Calculated properties

Y₂Pt₄InGa (space group P3̄m1, #164)
functional: r²SCAN+D3(BJ)
volume per atom: 19 Å^3/atom

BaSr₃CaZn (space group I4/mmm, #139)
functional: PBEsol
average DOS within approximately ±0.4 eV of the Fermi level: 1.149 states/eV per atom
modulus of rigidity (Hill average): 10.01 GPa
modulus of elasticity (Hill average): 24.78 GPa
maximum phonon frequency at Γ (simulation cell): 135.5 cm^-1
formation energy referenced to the P4/mmm phases of Ba₄CaZn and Sr₄CaZn: -8.812 meV per atom
Poisson's ratio (Voigt–Reuss–Hill average): 0.238

1T-TiS₂, substitutional platinum impurity at the titanium site (Pt(Ti)), 1 out of 9
functional: HSE06
computed max. energy gap near EF: 0.820 eV
computed energy of the lowest unoccupied state relative to the highest occupied state: 0.820 eV
lab value: undoped TiS2 (C6 (CdI2 type), P-3m1): optical gap 0.7 eV (298 K, near-stoichiometric, slightly Ti-rich)

Rh3AlPt23 (space group Imm2)
functional: PBEsol
average DOS within approximately ±0.4 eV of the Fermi level: 1.359 states/eV per atom